Formula  Space group  Case  Method  Remark  Formation energy [eV]
In4Ga2AlP7  R3m  neutral P vacancy (site 3 of 7), 42-atom cell, from the pure elements  HSE06  doubtful: it includes the strain energy of another functional's geometry  2.95
TaRhCu4  F-43m  neutral H interstitial defect, 24-atom cell, μi = μi(pure element)  rev-vdW-DF2  doubtful: it includes the strain energy of another functional's geometry  0.45
Ag8CuIn3  P3m1  neutral antisite Ag on the Cu sublattice, 48-atom cell, μi = μi(pure element)  SG4  doubtful: it includes the strain energy of another functional's geometry  -0.69
Y2FeAl4Ge2  I4/mmm  neutral antisite Ge on the Al sublattice, 36-atom cell, μi = μi(pure element)  r²SCAN  -  0.25
Si4C  C2  neutral Si-site vacancy (site 2 of 5), Si-rich limit, 40-atom supercell  PBEsol  doubtful: the cell isn't fully relaxed  2.93
FrCoF3  P6_3/mmc  neutral Co-site vacancy, 30-atom cell, μi = μi(pure element)  PBEsol  -  -0.28
Ca2Pd3Sb4  I4/mmm  neutral Pd-site vacancy (site 2 of 3), 36-atom cell, μi = μi(pure element)  r²SCAN  -  1.13
Co2PdAl3  P4/mmm  neutral Pd vacancy, 24-atom cell, from the pure elements  PBEsol  -  1.88
LaRhSb2  C2/m  neutral La-site vacancy, 32-atom cell, μi = μi(pure element)  r2SCAN+SOC  doubtful: it includes the strain energy of another functional's geometry  3.82
HfPdGe  P6_3mc  neutral antisite Ge on the Pd sublattice, 36-atom cell, μi = μi(pure element)  PET-OMat-S (machine-learned potential)  -  2.28
Zr2Rh3Si  R-3m  neutral antisite Rh on the Si sublattice, 24-atom cell, μi = μi(pure element)  PET-MAD-S 1.6 (machine-learned potential)  doubtful  1.64
NbMo15  Pm-3m  neutral Nb-on-Mo antisite (site 4 of 4), 32-atom cell, Nb-rich  PET-MAD-S 1.6 (machine-learned potential)  -  -0.20
Mn2FeAl  F-43m  neutral Al-on-Mn antisite (next to 4 Fe and 4 Mn), 32-atom cell, from the pure elements  r2SCAN+rVV10  -  -1.14
In7Sn2  P-31m  neutral In interstitial, 27-atom cell, In-rich  MS-PBEl  doubtful: it includes the strain energy of another functional's geometry  1.56
Mg6In2Ga  P-62m  neutral interstitial Ga, 27-atom cell, μi = μi(pure element)  PBEsol  doubtful  1.33
Sc2IrBiO8  Cmmm  neutral F interstitial defect, 24-atom cell, μi = μi(pure element)  HSE06  not the ground state; doubtful: it includes the strain energy of another functional's geometry  0.89
Ca2Ag3Ga4Al  P-4m2  neutral antisite Al on the Ca sublattice, 30-atom cell, μi = μi(pure element)  PBEsol  -  2.47
CoPdGe4  R-3m  neutral H interstitial defect, 24-atom cell, μi = μi(pure element)  MACE-MPA-0 (machine-learned potential)  -  0.53
YAgHfS4  Imma  neutral antisite S on the Hf sublattice, 28-atom cell, μi = μi(pure element)  LDA  doubtful: it includes the strain energy of another functional's geometry  6.68
RbK2H2F  I4/mmm  neutral F-site vacancy, 30-atom cell, μi = μi(pure element)  r²SCAN  -  6.43
Mn2V2O7  P-1  neutral O vacancy (4-fold site), 66-atom cell, from the pure elements  PBEsol  -  4.45
Ga2AlP2As  P1  neutral Ga-site vacancy (site 3 of 4), 24-atom cell, μi = μi(pure element)  r2SCAN-L  doubtful  4.00
Mg4Bi3  I-43d  neutral C interstitial defect, Bi-rich limit, 28-atom supercell  MACE-MPA-0 (machine-learned potential)  -  2.68
In5Ga2P4As3  Cm  neutral As-site vacancy (next to 1 Ga and 3 In), 42-atom cell, μi = μi(pure element)  HSE06  doubtful: it includes the strain energy of another functional's geometry  3.03